Simulation summary

Q: What does Boltzmann equation in r²SCAN+rVV10 give for corundum-type Mg4Ta2O9?
A: The coherence fraction κ_C/(κ_P + κ_C) at 300 K from r2SCAN BTE calculations is 6.00 %, the κ_lat anisotropy (most conductive over least conductive direction) at T = 300 K in r2SCAN with a dispersion correction is 1.12, the smallest principal value of the lattice thermal conductivity tensor at 300 K from r²SCAN with van der Waals interactions is 8.19 W m-1 K-1, the mode-averaged phonon linewidth normalized by frequency at 300 K in r2SCAN with van der Waals corrections is 1.5 % and the direction-averaged lattice contribution to the thermal conductivity at 300 K from Boltzmann transport theory at the r2SCAN level is 8.53 W m-1 K-1.

Q: What does Boltzmann equation in r²SCAN give for Zn3WN4 (space group Pmn21)?
A: The coherence fraction κ_C/(κ_P + κ_C) at 300 K from r2SCAN BTE calculations is 0.48 %, the κ_ph anisotropy ratio (max/min, 300 K, r2SCAN-BTE) is 1.24, the κ_lat along the lowest-conductivity axis (T = 300 K, BTE, r²SCAN) is 33.02 W m-1 K-1, the r2SCAN Boltzmann-equation mean phonon linewidth relative to frequency at 300 K is 0.57 % and the κ_l,avg at T = 300 K (r²SCAN) is 37.0 W m-1 K-1.

Task: estimate the Boltzmann equation in r²SCAN result for Ag2ZnSiTe4 (space group #82).
Answer: coherence fraction κ_C/(κ_P + κ_C) at 300 K from r2SCAN BTE calculations 6.86 %, κ_ph anisotropy ratio (max/min, 300 K, r2SCAN-BTE) 1.06, κ_lat along the lowest-conductivity axis (T = 300 K, BTE, r²SCAN) 1.21 W m-1 K-1, r2SCAN Boltzmann-equation mean phonon linewidth relative to frequency at 300 K 3.76 % and direction-averaged lattice contribution to the thermal conductivity at 300 K from Boltzmann transport theory at the r2SCAN level 1.26 W m-1 K-1

Q: What does Boltzmann equation in r²SCAN give for Mg4Se3S (space group R3m)?
A: The coherence fraction κ_C/(κ_P + κ_C) at 300 K from r2SCAN BTE calculations is 0.96 %, the κ_ph anisotropy ratio (max/min, 300 K, r2SCAN-BTE) is 1.48, the κ_lat along the lowest-conductivity axis (T = 300 K, BTE, r²SCAN) is 12.91 W m-1 K-1, the r2SCAN Boltzmann-equation mean phonon linewidth relative to frequency at 300 K is 0.71 % and the κ_l,avg at T = 300 K (r²SCAN) is 17.1 W m-1 K-1.

Q: What does Boltzmann equation in r²SCAN give for LiMgAlMo3O12 (space group P-1)?
A: The coherence fraction κ_C/(κ_P + κ_C) at 300 K from r2SCAN BTE calculations is 33.89 %, the κ_ph anisotropy ratio (max/min, 300 K, r2SCAN-BTE) is 1.25, the κ_lat along the lowest-conductivity axis (T = 300 K, r²SCAN) is 1.51 W m-1 K-1, the r2SCAN Boltzmann-equation mean phonon linewidth relative to frequency at 300 K is 4.00 % and the direction-averaged lattice contribution to the thermal conductivity at 300 K from Boltzmann transport theory at the r2SCAN level is 1.67 W m-1 K-1.

Task: estimate the Boltzmann equation in r²SCAN+rVV10 result for NbI2Br2 (space group #71).
Answer: coherence fraction κ_C/(κ_P + κ_C) at 300 K from r2SCAN BTE calculations 4.95 %, κ_ph anisotropy ratio (max/min, 300 K, r2SCAN-BTE) 5.60, κ_lat along the lowest-conductivity axis (T = 300 K, BTE, r²SCAN) 0.49 W m-1 K-1, r2SCAN Boltzmann-equation mean phonon linewidth relative to frequency at 300 K 2.02 % and average κ_lat (r2SCAN+vdW, 300 K) 1.29 W m-1 K-1

Q: What does Boltzmann equation in r²SCAN give for AgZn2GaSe4 (space group I-42m)?
A: The coherence fraction κ_C/(κ_P + κ_C) at 300 K from r2SCAN BTE calculations is 3.87 %, the κ_ph anisotropy ratio (max/min, 300 K, r2SCAN-BTE) is 1.06, the κ_lat along the lowest-conductivity axis (T = 300 K, BTE, r²SCAN) is 3.01 W m-1 K-1, the r2SCAN Boltzmann-equation mean phonon linewidth relative to frequency at 300 K is 2.14 % and the κ_l,avg at T = 300 K (r²SCAN) is 3.1 W m-1 K-1.

Task: estimate the Boltzmann equation in r²SCAN result for lithium hafnium nitride (Li2HfN2) (space group #164).
Answer: coherence fraction κ_C/(κ_P + κ_C) at 300 K from r2SCAN BTE calculations 2.39 %, κ_ph anisotropy ratio (max/min, 300 K, r2SCAN-BTE) 2.39, κ_lat along the lowest-conductivity axis (T = 300 K, BTE, r²SCAN) 6.81 W m-1 K-1, mean relative phonon linewidth at 300 K (r2SCAN) 1.9 % and κ_l,avg at T = 300 K (r²SCAN) 13.11 W m-1 K-1

Q: What does Boltzmann equation in r²SCAN+rVV10 give for chalcopyrite CdSnP2 (space group I-42d)?
A: The coherence fraction κ_C/(κ_P + κ_C) at 300 K from r2SCAN BTE calculations is 1.00 %, the κ_ph anisotropy ratio (max/min, 300 K, r2SCAN-BTE) is 1.02, the κ_lat along the lowest-conductivity axis (T = 300 K, BTE, r²SCAN) is 16.73 W m-1 K-1, the r2SCAN Boltzmann-equation mean phonon linewidth relative to frequency at 300 K is 0.50 % and the average κ_lat (r2SCAN+vdW, 300 K) is 16.8 W m-1 K-1.
Experiment gives CdSnP2 (I-42d) a thermal conductivity of 14 W/(m K) (chalcopyrite, 300 K).

Q: What does Boltzmann equation in r²SCAN+rVV10 give for TeSe5 (space group #5)?
A: The coherence fraction κ_C/(κ_P + κ_C) at 300 K from r2SCAN BTE calculations is 6.26 %, the κ_ph anisotropy ratio (max/min, 300 K, r2SCAN-BTE) is 3.50, the κ_lat along the lowest-conductivity axis (T = 300 K, BTE, r²SCAN) is 0.82 W m-1 K-1, the r2SCAN Boltzmann-equation mean phonon linewidth relative to frequency at 300 K is 2.59 % and the average κ_lat (r2SCAN+vdW, 300 K) is 1.55 W m-1 K-1.

Task: estimate the Boltzmann equation in r²SCAN result for strontium iron iridium oxide (SrFeIrO6) (space group #149).
Answer: coherence fraction κ_C/(κ_P + κ_C) at 300 K from r2SCAN BTE calculations 3.13 % and r2SCAN Boltzmann-equation mean phonon linewidth relative to frequency at 300 K 1.66 %

Q: What does Boltzmann equation in r²SCAN give for hexagonal tungsten disilicide?
A: The coherence fraction κ_C/(κ_P + κ_C) at 300 K from r2SCAN BTE calculations is 2.00 %, the r2SCAN anisotropy ratio (max/min) of the lattice thermal conductivity κ_L at 300 K is 1.42, the κ_lat along the lowest-conductivity axis (T = 300 K, r²SCAN) is 12.61 W m-1 K-1, the mean relative phonon linewidth at 300 K (r2SCAN) is 0.7 % and the direction-averaged lattice contribution to the thermal conductivity at 300 K from Boltzmann transport theory at the r2SCAN level is 14.37 W m-1 K-1.
In the lab, WSi2 (I4/mmm) shows a thermal conductivity of 47.7 W/(m K) (293 K).

Task: estimate the Boltzmann equation in r²SCAN result for Cu2ZnSiSeS3 (space group #8).
Answer: coherence fraction κ_C/(κ_P + κ_C) at 300 K from r2SCAN BTE calculations 1.69 %, κ_ph anisotropy ratio (max/min, 300 K, r2SCAN-BTE) 1.13, κ_lat along the lowest-conductivity axis (T = 300 K, BTE, r²SCAN) 6.51 W m-1 K-1, r2SCAN Boltzmann-equation mean phonon linewidth relative to frequency at 300 K 2.47 % and κ_l,avg at T = 300 K (r²SCAN) 6.8 W m-1 K-1

Q: What does Boltzmann equation in r²SCAN give for AgAl3As2Te2 (space group #115)?
A: The coherence fraction κ_C/(κ_P + κ_C) at 300 K from r2SCAN BTE calculations is 3.00 %, the κ_ph anisotropy ratio (max/min, 300 K, r2SCAN-BTE) is 3.16, the κ_lat along the lowest-conductivity axis (T = 300 K, BTE, r²SCAN) is 1.21 W m-1 K-1, the r2SCAN Boltzmann-equation mean phonon linewidth relative to frequency at 300 K is 1.90 %, the direction-averaged lattice contribution to the thermal conductivity at 300 K from Boltzmann transport theory at the r2SCAN level is 2.95 W m-1 K-1 and the direction-averaged κ_L (r2SCAN, 300 K, 20 nm grains) is 1.5 W m-1 K-1.

Task: estimate the Boltzmann equation in r²SCAN+rVV10 result for zinc-blende cadmium telluride (space group #216).
Answer: coherence fraction κ_C/(κ_P + κ_C) at 300 K from r2SCAN BTE calculations 1.63 %, κ_ph anisotropy ratio (max/min, 300 K, r2SCAN-BTE) 1.00, κ_lat along the lowest-conductivity axis (T = 300 K, BTE, r²SCAN) 5.52 W m-1 K-1, r2SCAN Boltzmann-equation mean phonon linewidth relative to frequency at 300 K 2.69 % and direction-averaged lattice contribution to the thermal conductivity at 300 K from Boltzmann transport theory at the r2SCAN level 5.52 W m-1 K-1
In the lab, CdTe (F-43m) shows a thermal conductivity of 6.28 W/(m K) (lattice part).

Task: estimate the Boltzmann equation in r²SCAN result for double perovskite Sr2CaTeO6.
Answer: coherence fraction κ_C/(κ_P + κ_C) at 300 K from r2SCAN BTE calculations 11.09 %, κ_ph anisotropy ratio (max/min, 300 K, r2SCAN-BTE) 1.17, κ_lat along the lowest-conductivity axis (T = 300 K, BTE, r²SCAN) 2.50 W m-1 K-1, mean relative phonon linewidth at 300 K (r2SCAN) 2.5 % and direction-averaged lattice contribution to the thermal conductivity at 300 K from Boltzmann transport theory at the r2SCAN level 2.69 W m-1 K-1